{"compound": "corundum (alumina)", "system": "Hᵢ–Hᵢ pair, q = -1, S = 1/2, approximately C1 symmetry", "method": "r2SCAN on HSE06 geometries", "remark": "this charge is never the stable one", "spin population summed over all Al atoms [electrons]": 0.01, "spin population summed over all H atoms [electrons]": 0.65, "spin population summed over all O atoms [electrons]": 0.34}
{"compound": "gas-phase dissociation InMe3(NMe3) → InMe3 + NMe3", "method": "ωB97M-V//ωB97X-D3(BJ)", "remark": "not checked against measurements", "D_0 [eV]": 0.84}
{"compound": "orthorhombic zirconium digermanide (ZrGe₂)", "space_group": "Cmcm", "system": "r²SCAN meta-GGA geometry, axes labelled b, a, c from longest to shortest", "method": "hybrid DFT (HSE06)", "ρ₀λ product along a (constant mean free path approximation) [×10⁻¹⁶ Ω m²]": 20.9, "resistivity–mean free path product for transport along b, constant-λ approximation [×10⁻¹⁶ Ω m²]": 59.0, "(ρ₀λ)_c, constant mean free path [×10⁻¹⁶ Ω m²]": 18.7, "ρλ (constant λ, from direction-averaged σ) [×10⁻¹⁶ Ω m²]": 25.4}
{"compound": "a-InGaZnO (In:Ga:Zn = 1:4:1)", "system": "O atom (neighbours Ga at 1.88 Å (which has 4 O), Ga at 2.05 Å (5 O), In at 2.16 Å (4 O), Ga at 2.33 Å (6 O); 3.24 Å from the defect) at an O vacancy (charge +1; the missing O was bonded to 1 In, 1 Ga and 1 Zn; nearest metals In at 2.0 Å, Ga at 2.1 Å, Zn at 2.2 Å, Ga at 3.3 Å and Ga at 3.7 Å)", "method": "HSE06 on r2SCAN geometries", "remark": "a learned potential made the glass; this form is never the stable one in HSE06", "s contribution to the local spin moment in the PAW sphere [electrons]": 0.009, "p contribution to the atom's net spin in its projector augmented-wave (PAW) sphere [electrons]": 0.061}